Computed values

monoclinic HfO2 (space group P21/c), F on O's site next to La on Hf's site, in its lowest form at each charge by hybrid DFT (HSE06) (remark: not checked against measurements) -> formation energy relative to the unstrained crystal at -1.5% hydrostatic volume strain, defect charge 0 270 meV, formation energy relative to the unstrained crystal at +1.5% hydrostatic volume strain, defect charge 0 -289 meV, formation enthalpy change of the defect in charge state 0 with -2% equibiaxial strain in the (001) plane 487 meV, formation enthalpy change of the defect in charge state 0 with +2% equibiaxial strain in the (001) plane -540 meV, formation energy relative to the unstrained crystal at -1% strain under [100] uniaxial stress, defect charge 0 93 meV, formation energy relative to the unstrained crystal at +1% strain under [100] uniaxial stress, defect charge 0 -105 meV
sapphire (Al2O3), hydrogen interstitial adjacent to a zinc dopant on an aluminum site, ground-state configuration in each charge state by hybrid DFT (HSE06) (remark: the supercell may bias an open shell's anisotropy; not checked against measurements) -> shift of the defect formation energy on -1.5% hydrostatic volume change, q = +2, Fermi level pinned at the valence band maximum 266 meV, shift of the defect formation energy on +1.5% hydrostatic volume change, q = +2, Fermi level pinned at the valence band maximum -265 meV, ΔE_form (-2% biaxial strain, (001) plane, q = +2, E_F at VBM) 717 meV, ΔE_form (+2% biaxial strain, (001) plane, q = +2, E_F at VBM) -301 meV, E_form(ε = -1%) − E_form(ε = 0), uniaxial σ ∥ [100], q = +2, E_F = E_V, lowest-energy orientation 119 meV, E_form(ε = +1%) − E_form(ε = 0), uniaxial σ ∥ [100], q = +2, E_F = E_V, lowest-energy orientation -68 meV
4H-CSi, phosphorus dopant on a carbon site adjacent to a magnesium dopant on a silicon site, ground-state configuration in each charge state by hybrid DFT (HSE06) (remark: the spin is unsure; not checked against measurements) -> shift of the defect formation energy on -1.5% hydrostatic volume change, q = +1, Fermi level pinned at the valence band maximum 374 meV, shift of the defect formation energy on +1.5% hydrostatic volume change, q = +1, Fermi level pinned at the valence band maximum -368 meV, ΔE_form (-2% biaxial strain, (001) plane, q = +1, E_F at VBM) 1129 meV, ΔE_form (+2% biaxial strain, (001) plane, q = +1, E_F at VBM) -989 meV, E_form(ε = -1%) − E_form(ε = 0), uniaxial σ ∥ [100], q = +1, E_F = E_V, lowest-energy orientation 261 meV, E_form(ε = +1%) − E_form(ε = 0), uniaxial σ ∥ [100], q = +1, E_F = E_V, lowest-energy orientation -190 meV